Crystal  Space group  Case  Method  Volume per atom [A^3/atom]
monoclinic Ru3CoW  Cm  +0.5% axial strain in the [001] direction  PET-OMAD-S (machine-learned potential)  13.2